DFT results

Within DFT-PBEsol, HfV5 [Cmmm] is found to have a density of 8.362 g/cm³, a mean distance to the nearest neighbour of 2.505 Å, a lattice constant a of 4.436 Å, a lattice constant b of 12.72 Å, a lattice constant c of 3.049 Å and a mean distance from the Hf site to its 14 nearest neighbours of 2.881 Å. MgHg3O4 [Cmmm, No. 65] was studied in DFT (r2SCAN), where its density equals 10.64 g/cm³, its mean distance to the nearest neighbour equals 2.223 Å, its lattice constant a equals 6.463 Å, its lattice constant b equals 10.18 Å, its lattice constant c equals 3.275 Å and its mean distance from the Hg site to its 6 nearest neighbours equals 2.468 Å.